Compound & Symmetry & Method & Elastic Debye temperature θ_D [K] \\
\hline
ZrNiCuAl & No. 187 & EAM (force field) & 264.9 \\